Computed values

Formula  Space group  System  Theory  Remark  Result  observed
Ba2HgSb2  Cmc21  (100) surface, 7.3 Å film  DFT-HSE06  -  calculated energy gap 1.09 eV  -
Ni10Sn3  P63/m  In substituting for Sn, 1 in 6  DFT-HSE06  -  substitution energy E_sub 0.46 eV  -
Sc3In7  P-1  Hf substituting for Sc (next to 10 In and 2 Sc), 1 in 9  WC  doubtful: it includes the strain energy of another functional's geometry  substitution energy E_sub 0.74 eV  -
CoGe3Ni4Y2  P-4m2, #115  substitutional As on the Ge site (5-fold site), site fraction 1/9  BEEF-vdW  doubtful  M_tot per cell 6.417 μ_B  -
Cs2F6GaRb(110) slab  Fm-3m, #225  film 6.5 angstroms in thickness  PET-OMat-S (machine-learned potential)  -  surface energy σ 0.28 J/m^2  -
D022 Al3Nb  -  substitutional As on the Nb site, site fraction 1/9  DFT-r2SCAN  -  a-axis length 3.852 Å; c-axis length 8.642 Å; mean dopant–neighbour distance over the 12 closest atoms 2.937 Å; lattice volume change on a per-atom basis 1.696 %  -
Cl6CrNa3  P-31c, #163  substitutional Br on the Cl site, site fraction 1/24  MS1  doubtful: it includes the strain energy of another functional's geometry  substitution energy E_sub 0.42 eV  -
CGaMnMo  P63mc, #186  substitutional B on the C site, site fraction 1/8  DFT-HSE06  -  M_tot per cell 21.17 μ_B; largest atomic spin magnetic moment 3.235 μ_B  -
Cu2In3Ga3P4S4  I222  -  AM05  -  calculated energy gap 0.37 eV  -
STi  P-6m2, #187  substitutional Sn on the Ti site, site fraction 1/18  GFN1-xTB (tight binding)  doubtful: this method may have relaxed the cell to another structure than the given one  DOS within ~0.4 eV of EF 2.712 states/eV per atom  -
Nb2W5  R-3m, #166  -  DFT-r2SCAN  -  calculated energy gap 0.00 eV  -
LaN2OTa(010) slab  P21/m, #11  film 7.8 angstroms in thickness  DFT-HSE06  -  average nearest-neighbour interatomic distance 1.972 Å; film thickness measured between the outermost atomic centers 5.943 Å; minimum atomic pair distance r_min 1.827 Å  -
AuS2Sc4Se  P2/m, #10  neutral missing Se atom, relative to the pure elements, supercell of 32 atoms  AM05  doubtful: it includes the strain energy of another functional's geometry  E_form 3.73 eV  -
Cd3Pb4Se8Sn  Pm, #6  neutral missing Pb atom (site 3 of 4), 32-atom supercell  TM  -  calculated largest gap near EF 0.417 eV; calculated energy separation between the highest filled and lowest empty states 0.000 eV  -
Cr2InSe4  I41/amd, #141  substitutional Al on the In site, site fraction 1/4  HISS  -  DOS within ~0.4 eV of EF 0.040 states/eV per atom; near-EF spin polarization 93.82 %; M_tot per cell 28 μ_B; largest atomic spin magnetic moment 3.705 μ_B  -
ordered Si0.5Ge0.5(010) slab  Pnnm, #58  11.8 Å thick hydrogen-passivated film  DFT-HSE06  -  calculated energy gap 1.70 eV  Si0.5Ge0.5 (alloy, amorphous): optical gap = 1.43 eV (film, hydrogenated a-Si,Ge:H, about 50 at.% Ge, magnetron sputtered, Tauc plot)